First-principles data

At the HISS level, Al2SiO5/GaN(0001) interface with a nearby oxygen vacancy (interface 1: Ga-polar GaN (0001) vs. amorphous Al2SiO5, site 3.0 Å inside the Al2SiO5, bonded to 1 Al + 1 Si) (remark: one site in one model; a metastable level in HSE06; includes a wider rearrangement of the stack; not converged with the cell's size; a lower structure may be missing; the same calculation in HSE06 missed its lab check) shows a transition level above valence band of GaN (+2/+1) of 3.40 eV. At the optB88-vdW//rev-vdW-DF2 level, SiH3CH3* → SiH2CH3* + H* on NiSi(111) (Ni/Si-terminated) with 1.3 nm⁻² of preadsorbed N,N'-diisopropylacetamidinate (1.54 nm² cell, iPr-amd: N,N'-diisopropylacetamidinate) (remark: the same calculation in rev-vdW-DF2 missed its lab check on clean surfaces' barriers; an adsorbed state may be short-lived; only an estimate, as no saddle converged) shows an activation barrier from the adsorbed reactant of 0.41 eV.